DFT results

RhAl (rhodium aluminide) (space group Pm-3m) (under (110)[1-11] shear, all other stress components relaxed) was studied in r²SCAN, where its shear modulus (at small strain) equals 117 GPa.
Co (space group P63/mmc) (in shear on (11-22) along [-1-123], other stresses relaxed) was studied in GGA-PBEsol, where its shear modulus (at small strain) equals 142 GPa.
Re (space group P63/mmc) (in shear on (0001) along [1-100], other stresses relaxed) was studied in r²SCAN (remark: in r2SCAN the structure is unstable, or nearly so, even before it's strained), where its shear modulus (at small strain) equals 165 GPa.
Rh (rhodium) (space group Fm-3m) (under (001)[110] shear, all other stress components relaxed) was studied in r²SCAN, where its shear modulus (at small strain) equals 198 GPa.
Hf (space group P63/mmc) (in shear on (0001) along [1-100], other stresses relaxed) was studied in r²SCAN, where its shear modulus (at small strain) equals 62 GPa.
Within r²SCAN, TiAl (titanium aluminide) (space group P4/mmm) (L1₀ structure, shear on the (111) plane in the [1-10] direction, all other stress components relaxed) is found to have a shear modulus (at small strain) of 62 GPa.